DFT results

When YIrAl in P-62m is calculated with r2SCAN, the electronic density of states near the Fermi level (within about 0.2 eV) is 0.677 states/eV per atom. When Cd2HfZrN4 in P2/m is calculated with PBEsol, the atomic volume is 12.5 Å^3/atom. When Hf3RhCo4Ir4 in P2/m (on the lattice of Ti3RhCo4Ir4) is calculated with PBEsol+DMFT, the largest local d moment surviving at long times in the paramagnet is 0.370 μ_B, the max. d-shell μ_inst is 1.489 μ_B and the mass enhancement factor is 1.410. When Pb3ZnSSe3 in Cm is calculated with LDA, the harmonic average of the effective mass of holes over crystal directions is 0.420 m_0.